DFT results

According to PBE0-D3(BJ) on r²SCAN+rVV10 geometries, the reaction Si-O + H2O → Si-OH + H-O of one molecule with one Si-O bond in a-MgSiO3 (one typical bond, r = 1.62 Å, θ(Si–O–Si) = 122°, nearest neighbors of attacked Si: 4 O, of leaving O: 2 Si) (remark: the same calculation in r2SCAN+rVV10 missed its lab check on reaction energies; a learned potential made the glass; other bonds change too; the search is unsure in glasses with a metal; the attacked bond doesn't fully break) has a reaction energy (from the free gas and the empty glass, negative if favourable) of 0.79 eV.
At the RPBE//r²SCAN+rVV10 level, the reaction butanal → C4H7O* + H* (by C-H scission) on clean (001) surface of C54-type TiSi2 (A = 1.57 nm² per cell) (remark: not checked against measurements; other bonds change too; the slab has a lower form) shows a reaction energy (from the separated reactants to the adsorbed products, with the surface annealed) of -0.60 eV.
According to rev-vdW-DF2, the reaction AlH(N(CH3)2)2* → Al(N(CH3)2)2* + H* on Al/Rh-terminated RhAl(110) (remark: this method puts whole depositions too far uphill) has a reaction energy (each species adsorbed separately) of 0.09 eV.
At the optB88-vdW//rev-vdW-DF2 level, the reaction cyclo[CH(SiI)CHCHCHCH]* → (Cp)* + SiI* on Ru/Si-terminated CsCl-type RuSi(110) (remark: not checked against measurements) shows a reaction energy (each species adsorbed separately) of 0.46 eV.